Computed values

According to BEEF-vdW, CaAg2 in Imma (+3% biaxial strain in the (010) plane) has a density of states within about 0.2 eV of the Fermi energy of 0.378 states/eV per atom, a ΔE vs. the undeformed cell of 12.21 meV/atom and an average in-plane stress (σxx + σyy)/2 (tensile > 0) of 2.633 GPa.